| Crystal | Case | Theory | Remark | log10 of the ratio of the uptake rate on Mo(110) to that on HfO2 at 150 °C | log10 of the ratio of the uptake rate on Mo(110) to that on HfO2 at 250 °C | log10 of the ratio of the uptake rate on Mo(110) to that on HfO2 at 350 °C |
|---|---|---|---|---|---|---|
| bare Mo(110) as against amorphous HfO2 with 6.7 × 10¹⁴ OH/cm² | initial uptake of tetrakis(dimethylamido)hafnium after the inhibitor butanal (100 Pa; a full layer wherever it stays), precursor supplied at 10 Pa | transition-state theory on rev-vdW-DF2//r²SCAN+rVV10 (no better than guessing on published processes) | this method missed its lab check on sticking probabilities; first steps on ideal surfaces, not a film's selectivity; one patch of a glass that a learned potential made; this approach missed its lab check on selectivity; uptake on HfO2 is rough; uptake on Mo(110) may be too high | -42.4 | -36.3 | -31.9 |